Simulation summary

Calculations on CaNiGa2 (#63) with r2SCAN yield a mass per unit volume of 5.51 g/cm3, a decomposition energy ΔEd (compound minus competing phases) of 5 meV/atom, a cohesive energy (E_coh) of 3.63 eV/atom and a N(EF) of 0.45 per eV per atom.
Calculations on VIrBe (#62) with r2SCAN yield a magnetization M of 0.0 μB/atom.
Calculations on LiV2F6 (P42/mnm) with r²SCAN+U yield a mass per unit volume of 3.66 g/cm3, a decomposition energy ΔEd (compound minus competing phases) of -15 meV/atom and a N(EF) of 0.25 per eV per atom.
Calculations on RbCoGe2O6 (#146) with r²SCAN+rVV10 yield a bulk modulus of 80 GPa.
With r2SCAN, we obtain for K4BaU3O12 (#229) a mass per unit volume of 5.80 g/cm3, a decomposition energy ΔEd (compound minus competing phases) of 35 meV/atom and a cohesive energy (E_coh) of 5.79 eV/atom.
With HSE06, we obtain for PdIF (Pca21) a computed band gap Eg of 1.2 eV.
With r2SCAN, we obtain for NbMnB (#189) a mass per unit volume of 7.97 g/cm3, a decomposition energy ΔEd (compound minus competing phases) of 69 meV/atom, a cohesive energy (E_coh) of 5.78 eV/atom and a N(EF) of 0.40 per eV per atom.
Calculations on CsW2Mo2Cl13 (#5) with r²SCAN+U+rVV10 yield a mass per unit volume of 4.12 g/cm3.
Calculations on LiB3O5 (Pna21) with r2SCAN yield a mass per unit volume of 2.99 g/cm3, a decomposition energy ΔEd (compound minus competing phases) of 38 meV/atom and a cohesive energy (E_coh) of 6.37 eV/atom. Measurements on LiB3O5 (orthorhombic, Pna21) find a density of 2.48 g/cm³.
Calculations on CsNi4F12 (#146) with r²SCAN+U yield a magnetization M of 0.3 μB/atom.
Calculations on RbSbTe2 (#166) with an optimally tuned hybrid (PBE-based, with a spin-orbit correction) yield a computed Eg^dir − Eg (optimally tuned hybrid) of 0.40 eV.
Calculations on vacancy-ordered double perovskite Cs2HfBr6 (#225) with HSEsol yield a computed minimum direct band gap of 4.41 eV, a bandgap calculated with spin–orbit coupling (SOC) of 4.25 eV, a mass per unit volume of 4.77 g/cm3 and a decomposition energy ΔEd (compound minus competing phases) of -99 meV/atom.